Computed values

DFT-PBEsol gives Mg3Pd4As (magnesium palladium arsenide) (space group C2/m, monoclinic) a density of states within about 0.4 eV of the Fermi level of 0.343 states/eV per atom.